First-principles data

crystal & symmetry & functional & remark & result \\
\hline
PtSiSb & Pbca & r²SCAN & - & lattice contribution to the thermal conductivity along a at 300 K (Boltzmann transport, r2SCAN functional) 19.88 W/mK; lattice thermal conductivity along the b axis at 300 K (BTE, r2SCAN) 14.90 W/mK; κ$_{L}$ along c at 300 K (r2SCAN-BTE) 11.51 W/mK; mean free path above which phonons carry half of the heat at 300 K (Boltzmann transport, r²SCAN) 117.6 nm; lattice contribution to the thermal conductivity at 300 K (directional average, single isotope per element, r2SCAN + BTE) 15.62 W/mK; r2SCAN BTE 4ph share of heat-carrying phonon scattering at T = 300 K 3.2 % \\
As$_{4}$Ga$_{4}$HgSe & R3m & r²SCAN & - & lattice contribution to the thermal conductivity along a at 300 K (Boltzmann transport, r2SCAN functional) 5.64 W/mK; lattice thermal conductivity along the b axis at 300 K (BTE, r2SCAN) 5.64 W/mK; κ$_{L}$ along c at 300 K (r2SCAN-BTE) 1.02 W/mK; mean free path above which phonons carry half of the heat at 300 K (Boltzmann transport, r²SCAN) 20.3 nm; lattice contribution to the thermal conductivity at 300 K (directional average, single isotope per element, r2SCAN + BTE) 4.16 W/mK; r2SCAN BTE 4ph share of heat-carrying phonon scattering at T = 300 K 19.8 % \\
MgP$_{4}$Si$_{2}$Zn & I$\bar{4}$ & r²SCAN & - & lattice contribution to the thermal conductivity along a at 300 K (Boltzmann transport, r2SCAN functional) 19.44 W/mK; lattice thermal conductivity along the b axis at 300 K (BTE, r2SCAN) 19.44 W/mK; κ$_{L}$ along c at 300 K (r2SCAN-BTE) 19.56 W/mK; mean free path above which phonons carry half of the heat at 300 K (Boltzmann transport, r²SCAN) 327.1 nm; lattice contribution to the thermal conductivity at 300 K (directional average, single isotope per element, r2SCAN + BTE) 20.10 W/mK; r2SCAN BTE 4ph share of heat-carrying phonon scattering at T = 300 K 5.5 % \\
CdCu$_{2}$GeSe$_{2}$Te$_{2}$ & Fmm2 & r2SCAN+rVV10 & without scattering by electrons & lattice contribution to the thermal conductivity along a at 300 K (Boltzmann transport, r2SCAN functional) 3.99 W/mK; lattice thermal conductivity along the b axis at 300 K (BTE, r2SCAN) 3.77 W/mK; κ$_{L}$ along c at 300 K (r2SCAN-BTE) 3.07 W/mK; lattice contribution to the thermal conductivity at 300 K (directional average, single isotope per element, r2SCAN + BTE) 3.65 W/mK; LTC in the direction of easiest heat flow at 300 K from the phonon Boltzmann equation at the r2SCAN level 3.99 W/mK \\